DFT results

[PBEsol] PbGe8C (R3m): average volume per atom = 22 Å3/atom